When interstitial O in a stack of amorphous Al2O3 between TiN(001) electrodes with 5.2 more O per nm² (1.7 Å from the electrode's outer plane at interface 1, 8.6×10¹³ per cm²) is calculated with DFT (r2SCAN) (remark: one site in one model; the defect moves or rebonds away from this site; includes another atom's leaving its site; includes a wider rearrangement of the stack; not checked against measurements), the formation energy with EF at the electrode Fermi level, relative to O2 molecules is -2.24 eV.

We ran DFT (r2SCAN) on a V_O defect in the TiN(111)–m-HfO2(001)–TiN(111) sandwich (in monoclinic HfO2, 7.4 Å from the outermost electrode layer at interface 1, site with 3 Hf nearest neighbours, areal density 6.3×10¹³ cm⁻²) (remark: one site in one model; not checked against measurements) and found that its formation energy with EF at the electrode Fermi level, relative to O2 molecules is 6.80 eV, its ΔE_scav for this O taking an inner N site of the electrode, with the N displaced towards or into the interface, negative if favorable is 6.72 eV, its ΔE(O at this site + existing V_N in electrode → O on the N site), negative if downhill is 1.96 eV and its energy to move O from this site to the nearer interface (negative if favorable) is 1.45 eV.

When Al on W's site in a stack of amorphous HfO2 between W(110) electrodes with 6.2 more O per nm² (in the electrode's outer plane at interface 1, at a site bonded to 2 O + 6 W, 8.8×10¹³ per cm²) is calculated with hybrid DFT (HSE06) (remark: one site in one model; includes a wider rearrangement of the stack; a hybrid's energy for a metal is a doubtful reference; not checked against measurements), the formation energy at the electrode's Fermi level (against fcc Al and bcc W) is -1.17 eV.

We ran DFT (r2SCAN) on the La_Hf substitutional defect in an Pt(111)/amorphous HfO2/Pt(111) metal-insulator-metal stack (distance 2.6 Å to the electrode's outermost atomic plane, interface 1, bonds to 6 O, 9.9×10¹³ cm⁻²) (remark: one site in one model; includes another atom's leaving its site; includes a wider rearrangement of the stack; not checked against measurements) and found that its formation energy E_form at the metal electrode's Fermi level (chemical potentials from dhcp La and hcp Hf) is 1.34 eV.

When O interstitial in a TaN(001)/amorphous SiO2/TaN(001) stack with 4.0 additional O per nm² (2.0 Å from the outermost atomic plane of the electrode at interface 1, 8.0×10¹³ cm⁻²) is calculated with LAK (remark: one site in one model; includes a wider rearrangement of the stack; not checked against measurements), the formation energy with EF at the electrode Fermi level, relative to O2 molecules is -3.87 eV.

When V_O in a TiN(001)/a-ZrO2/TiN(001) stack (mixed Ti/Zr site (1 Ti, 3 Zr), 2.3 Å from the electrode's outermost plane at interface 2, 8.6×10¹³ cm⁻²) is calculated with DFT-PBEsol (remark: one site in one model; the defect moves or rebonds away from this site; includes a wider rearrangement of the stack; not checked against measurements), the formation energy with EF at the electrode Fermi level, relative to O2 molecules is 5.22 eV, the energy cost of moving oxygen from this site to an interstitial site deep in the electrode (negative when favourable) is 6.77 eV, the ΔE(O at this site + existing V_N in electrode → O on the N site), negative if downhill is 0.91 eV and the energy to move O from this site to the nearer interface (negative if favorable) is 1.01 eV.

We ran DFT (r2SCAN) on N on O's site in a stack of amorphous HfO2 between Ru(0001) electrodes (9.3 Å from the electrode's outer plane at interface 1, in the amorphous HfO2, at a site bonded to 3 Hf, 10.5×10¹³ per cm²) (remark: one site in one model; includes a wider rearrangement of the stack; not checked against measurements) and found that its defect formation energy, EF set by the metal electrode, μ from the total energies of the N2 and O2 molecules is 4.18 eV.

We ran hybrid DFT (HSE06) on O_i in a supercell of m-HfO2(001) between TaN(001) electrode slabs (host: monoclinic HfO2, distance from electrode surface plane: 7.5 Å at interface 1, defects per unit area: 7.5×10¹³ cm⁻²) (remark: one site in one model; the defect moves or rebonds away from this site; only one void was searched; not checked against measurements) and found that its formation energy with EF at the electrode Fermi level, relative to O2 molecules is -6.17 eV.

We ran DFT (r2SCAN) on substitutional N at the O site in an amorphous HfO2 stack between Ti3AlC(001) electrodes (mixed Al/Hf site (1 Al, 2 Hf), 1.6 Å from the electrode's outermost plane at interface 1, 7.2×10¹³ cm⁻²) (remark: one site in one model; not checked against measurements) and found that its defect formation energy, EF set by the metal electrode, μ from the total energies of the N2 and O2 molecules is 2.87 eV.

We ran DFT-PBEsol on La replacing Hf in the TaC(001)/m-HfO2(001)/TaC(001) MIM stack (mixed C/O site (1 C, 5 O), 2.6 Å from the electrode's outermost plane at interface 1, 7.5×10¹³ cm⁻²) (remark: one site in one model; includes another atom's leaving its site; not checked against measurements) and found that its formation energy E_form at the metal electrode's Fermi level (chemical potentials from dhcp La and hcp Hf) is -0.25 eV.

We ran hybrid DFT (HSE06) on V_O in a TiN(001)/a-Ta2O5/TiN(001) stack (mixed Ta/Ti site (2 Ta, 1 Ti), 2.1 Å from the electrode's outermost plane at interface 2, 8.6×10¹³ cm⁻²) (remark: one site in one model; not checked against measurements) and found that its formation energy with EF at the electrode Fermi level, relative to O2 molecules is 6.01 eV, its ΔE_scav for this O taking an inner N site of the electrode, with the N displaced towards or into the interface, negative if favorable is 6.89 eV, its ΔE(O at this site + existing V_N in electrode → O on the N site), negative if downhill is 1.84 eV and its energy to move O from this site to the nearer interface (negative if favorable) is 3.24 eV.

We ran LAK on F in place of O in the a-Al2O3 stack between W(110) electrodes, with an added 6.2 O/nm² (8.6 angstrom from the electrode's outer atomic plane at interface no. 1, inside non-crystalline Al2O3, bonding partners 3 Al, 8.8×10¹³ per square centimetre) (remark: one site in one model; a lone defect's would differ; not checked against measurements) and found that its defect formation energy, EF set by the metal electrode, μ from the total energies of the F2 and O2 molecules is 0.83 eV.

When La on Hf's site in a stack of monoclinic HfO2(010) between Mo(110) electrodes (10.4 Å from the electrode's outer plane at interface 1, in the monoclinic HfO2, at a site bonded to 7 O, 9.4×10¹³ per cm²) is calculated with DFT (r2SCAN) (remark: one site in one model; not checked against measurements), the formation energy E_form at the metal electrode's Fermi level (chemical potentials from dhcp La and hcp Hf) is 1.00 eV.

We ran DFT-PBEsol on H on the O site of o-Hf0.5Zr0.5O2 sandwiched between TiN(111) electrodes having 5.6 more O per nm² (mixed Ti/Zr site (3 Ti, 1 Zr), 1.2 Å from the electrode's outermost plane at interface 2, 6.3×10¹³ cm⁻²) (remark: one site in one model; not checked against measurements) and found that its defect formation energy, EF set by the metal electrode, μ from the total energies of the H2 and O2 molecules is 4.78 eV.

We ran LAK on substitutional La_Si in the a-SiO2-based stack between Ru(0001) electrodes, O excess 1.1 nm⁻² (4.5 angstrom from the electrode's outer atomic plane at interface no. 1, inside non-crystalline SiO2, bonding partners 4 O, 10.5×10¹³ per square centimetre) (remark: one site in one model; the defect moves or rebonds away from this site; includes another atom's leaving its site; includes a wider rearrangement of the stack; a lone defect's would differ; not checked against measurements) and found that its formation energy at the electrode's Fermi level (against double hcp La and Si) is -2.70 eV.

When C on O's site in a stack of amorphous HfO2 and amorphous SiO2 between TiN(001) electrodes with 1.7 more O per nm² (interface 1 (electrode/a-HfO2), 2.1 Å from the electrode's outer plane, site bound to 2 Hf + 1 Ti, 8.6×10¹³ /cm²) is calculated with hybrid DFT (HSE06) (remark: one site in one model; includes a wider rearrangement of the stack; not checked against measurements), the defect formation energy at the Fermi energy of the electrode relative to graphite and O2 molecules is 6.97 eV.

We ran DFT (r2SCAN) on interstitial H in a stack with an a-Al2O3 dielectric and Ru(0001) top and bottom electrodes (z = 9.0 Å from the electrode's outer plane, interface 2, within a-Al2O3, 10.5×10¹³ cm⁻²) (remark: one site in one model; includes a wider rearrangement of the stack; only one void was searched; not checked against measurements) and found that its formation energy with EF at the electrode Fermi level, relative to H2 molecules is -0.17 eV.

We ran DFT-PBEsol on V_N in a TaN(001)/a-Al2O3/TaN(001) stack (topmost electrode plane facing the oxide at interface 1, 1 Al + 5 Ta ligands, Ns = 8.0×10¹³ cm⁻²) (remark: one site in one model; includes a wider rearrangement of the stack; its own relaxation would lower it; not checked against measurements) and found that its formation energy with EF at the electrode Fermi level, relative to N2 molecules is 2.93 eV.